crystal; system; functional; remark; ¹¹B→¹⁰B isotope shift of the harmonic frequency for the defect's B atom [cm⁻¹]
B1 magnesium oxide; B–Sc complex (B_Mg–Sc_Mg), charge 0, C1 symmetry, local vibrational mode: the 2nd highest of 2, an asymmetric O-B-O stretch; r2SCAN; its lab check passed, but had no case like this; 19.5